Computed values

Calculations on InGaZnO4 (R3m) with Ta on 6.25% of the Zn sites (7.7×10²⁰ cm⁻³) (crystal with Ga and Zn in separate layers, periodic array of neutral dopants, at the undoped r2SCAN lattice, site symmetry m) with r²SCAN (remark: not checked against measurements) yield an average Ta nearest-neighbor distance of 1.877 angstrom, a d_min(Ta–NN) of 1.875 angstrom, a maximum nearest-neighbor (NN) distance d_max of Ta of 1.883 angstrom, an off-site displacement of the tantalum atom of 0.02 angstrom, a mean undoped-host bond length at the substitution site of 1.987 angstrom and a mean stress-free linear lattice strain of 0.525 %.